First-principles data

Task: estimate the r²SCAN+rVV10 result for Sn₂SbSe [P4/mmm].
Answer: D(EF) with spin-orbit interaction 0.39 per eV per atom

Task: estimate the r2SCAN result for Ta3Cu3N [Fd-3m].
Answer: D(EF) with spin-orbit interaction 0.53 per eV per atom and spin-orbit-corrected cohesive energy E_coh 5.99 eV per atom

Task: estimate the r2SCAN result for La₂IrIn [P4/mmm].
Answer: D(EF) with spin-orbit interaction 0.65 per eV per atom

Q: What does r²SCAN+rVV10 give for PtAuInTe₃ [Cmcm]?
A: The D(EF) with spin-orbit interaction is 0.36 per eV per atom.

Task: estimate the r2SCAN result for TiTa5Sn2 [P-4m2].
Answer: D(EF) with spin-orbit interaction 1.13 per eV per atom

Task: estimate the r²SCAN+rVV10 result for La₆TeSe₂S₃ [C2/m].
Answer: D(EF) with spin-orbit interaction 0.44 per eV per atom

Task: estimate the r²SCAN+rVV10 result for Ca2YMgTe4 [P2/m].
Answer: D(EF) with spin-orbit interaction 0.32 per eV per atom

Task: estimate the r2SCAN result for Ca₂Ir₂Ga [Immm].
Answer: D(EF) with spin-orbit interaction 0.48 per eV per atom

Task: estimate the r²SCAN+rVV10 result for Sb₃Se₂ [R3̄m].
Answer: D(EF) with spin-orbit interaction 0.59 per eV per atom

Task: estimate the r²SCAN+rVV10 result for Sr₆AuAs₂N [P2₁/c].
Answer: D(EF) with spin-orbit interaction 0.10 per eV per atom

Task: estimate the r2SCAN result for HfZrTiNi₂Pd₂As₄ [Pm].
Answer: D(EF) with spin-orbit interaction 0.11 per eV per atom

Q: What does r2SCAN give for Mn3Ni4Sn [R-3m]?
A: The D(EF) with spin-orbit interaction is 0.43 per eV per atom.

Q: What does r2SCAN give for Ti₄Ta₂Zn₃C₃ [C2/c]?
A: The D(EF) with spin-orbit interaction is 0.43 per eV per atom and the spin-orbit-corrected cohesive energy E_coh is 5.66 eV per atom.

Q: What does r2SCAN give for Cu₂Au₃Al₂ [Immm]?
A: The D(EF) with spin-orbit interaction is 0.20 per eV per atom.

Q: What does r²SCAN+rVV10 give for Cs2YPaS4 [P2/m]?
A: The D(EF) with spin-orbit interaction is 0.47 per eV per atom.

Task: estimate the r²SCAN+rVV10 result for Ag₃TeS₄ [Pmn2₁].
Answer: D(EF) with spin-orbit interaction 0.36 per eV per atom

Q: What does r2SCAN give for Ni2NbSb [P63/mmc]?
A: The D(EF) with spin-orbit interaction is 0.24 per eV per atom.

Q: What does r2SCAN give for Sr₃Pt₄As₄ [Pmmm]?
A: The D(EF) with spin-orbit interaction is 0.40 per eV per atom.

Q: What does r²SCAN+rVV10 give for Hg6As2ICl2 [P-1]?
A: The D(EF) with spin-orbit interaction is 0.07 per eV per atom.

Task: estimate the r²SCAN+rVV10 result for Pt₅IrSe₁₂ [C2/m].
Answer: D(EF) with spin-orbit interaction 0.23 per eV per atom

Q: What does r2SCAN give for YMgPt₂ [P4/mmm]?
A: The D(EF) with spin-orbit interaction is 0.38 per eV per atom and the spin-orbit-corrected cohesive energy E_coh is 5.05 eV per atom.

Q: What does r2SCAN give for ScAu₂In [P4/mmm]?
A: The D(EF) with spin-orbit interaction is 0.37 per eV per atom.

Task: estimate the r2SCAN result for WPt₆Cu₅ [Cmmm].
Answer: D(EF) with spin-orbit interaction 0.47 per eV per atom and spin-orbit-corrected cohesive energy E_coh 5.03 eV per atom

Task: estimate the r2SCAN result for LiMgPd4Sn2 [R-3m].
Answer: D(EF) with spin-orbit interaction 0.35 per eV per atom